First-principles data

SnMnMg (P4/nmm)
functional: DFT-r2SCAN
ΔEf: -0.2 eV per atom

Pt5Mg (P4/mmm)
functional: LDA+SOC
remark: doubtful: it includes the strain energy of another functional's geometry
ΔEf: -0.3 eV per atom